Simulation summary

cubic MnHg₃Se₄ (P4̄3m, no. 215), under biaxial strain of +1% in the (111) plane, other dimensions fixed | HSEsol | magnetic moment 0.62 μ_B/atom